Calculated properties

Crystal	Symmetry	Functional	Remark	Total-energy difference E − E_Pm [meV atom⁻¹]
rhombohedral Cd4SeTe3	R3m, no. 160	SevenNet-l3i5 (machine-learned potential)	-	-3.86
CuAu-ordered GaAlN2	P-4m2, no. 115	PW91	doubtful: it includes the strain energy of another functional's geometry	9.28